Calculated properties

Formula & Symmetry & Functional & Volume [Å³/atom] \\
\hline
Fe3 K1 O5 & R32 & DFT-r2SCAN & 11.6 \\
ordered Hf$_{0.5}$Zr$_{0.5}$OF$_2$ & C2 & DFT-r2SCAN & 12.9 \\